Computed values

| Compound | Case | Functional | Remark | Al 2p XPS chemical shift relative to the defect-free host [eV] |
|---|---|---|---|---|
| AlN | oxygen on the nitrogen site adjacent to oxygen on the nitrogen site, charge -2, atom: Al with 1 O at 1.72 Å, 2 N at 1.90 to 1.91 Å and 1 Al at 2.53 Å, 1.7 Å from the defect | HSE06 ΔSCF on r2SCAN geometries | such values missed their lab check, which had only other elements | -2.36 |
| sapphire (Al2O3) | magnesium on the aluminum site, charge -1, atom: Al with 6 O at 1.89 to 1.93 Å, 2.7 Å from the defect | PBEsol ΔSCF on r2SCAN geometries | such values missed their lab check, which had only other elements | -0.55 |